Simulation summary

PBEsol on HSE06 geometries predicts that an O vacancy with added 2 F (charge 0; 0.2 Å into the amorphous HfO2 from the interface; nearest its centre are F at 1.1 Å, F at 1.3 Å and Hf at 1.9 Å) in a stack of a-HfO₂/a-InGa₃Zn₂O₈ stack (remark: atoms' shifts narrowly missed their lab check; one small model of the interface; includes a wider rearrangement of the stack; a lower structure may be missing) has an initial-state O 1s binding-energy shift caused by the defect (one atom 2.9 Å from the defect's centre) of -0.08 eV, an initial-state O 1s binding-energy shift caused by the defect (one atom 3.0 Å from the defect's centre) of 0.06 eV, an initial-state Zn 2p binding-energy shift caused by the defect (one atom 3.1 Å from the defect's centre) of -0.29 eV, an initial-state O 1s binding-energy shift caused by the defect (one atom 3.2 Å from the defect's centre) of -0.01 eV, an initial-state O 1s binding-energy shift caused by the defect (one atom 3.3 Å from the defect's centre) of -0.23 eV and an initial-state Zn 2p binding-energy shift caused by the defect (one atom 3.3 Å from the defect's centre) of 0.11 eV.

transition-state theory on RPBE//r²SCAN+rVV10 predicts that the reaction In(CH3)3(g) → In(CH3)2* + CH3* (dissociative adsorption) at two atoms of one trimer (bare As and bare As) on bare InAs(111)B surface in its (2×2) phase (surface supercell of 1.92 nm²) (remark: r2SCAN+rVV10 missed its lab check on barriers) has a log10 of the rate of crossing the barrier in s⁻¹ (from the gas at 1 Torr, per free site, 400 °C) of -8.9, a log10 of the rate of crossing the barrier in s⁻¹ (from the gas at 1 Torr, per free site, 550 °C) of -7.2 and a log10 of the rate of crossing the barrier in s⁻¹ (from the gas at 1 Torr, per free site, 700 °C) of -6.0.